{"formula": "amorphous SiO2 with 4.1 OH per nm²", "case": "reaction [C4H10O2Si]H* + RuO4 → [C4H10O2Si]ORuO2(OH)* at a full inhibitor layer of butyltrihydroxysilane (bound by Si(nBu)(OH)3 + H* → SiC4H11O2* + H2O; 2.8 per nm²), less one molecule per cell,, 1.45 nm² cell, gas at 10 Pa", "xc": "transition-state theory on r²SCAN+rVV10", "remark": "not checked against measurements; an unconfirmed saddle; one patch of a glass that a learned potential made; the slab has a lower form; with estimated vibrations", "log10 of net reaction events per site per second at 150 °C, disregarding competing reactions": -4.8, "log10 of net reaction events per site per second at 250 °C, disregarding competing reactions": -3.9, "log10 of net reaction events per site per second at 350 °C, disregarding competing reactions": -3.2}
{"formula": "β-Si3N4(0001) with 6.0 OH and 6.0 NH per nm²", "case": "reaction AcOH → OAc* + H* (by O-H scission, opening one of the surface's Si-N bonds; AcOH = acetic acid), 1.50 nm² cell, gas at 10 Pa", "xc": "transition-state theory on r²SCAN+rVV10", "remark": "this method missed its lab check on sticking probabilities; a higher saddle may lie on the way; a lower path may exist; the product can fall back, so it assumes a further step that takes 1 s; the slab has a lower form; with estimated vibrations", "log10 of net reaction events per site per second at 150 °C, disregarding competing reactions": -21.8, "log10 of net reaction events per site per second at 250 °C, disregarding competing reactions": -20.4, "log10 of net reaction events per site per second at 350 °C, disregarding competing reactions": -19.4, "log10 of net reaction events per site per second at 450 °C, disregarding competing reactions": -18.6}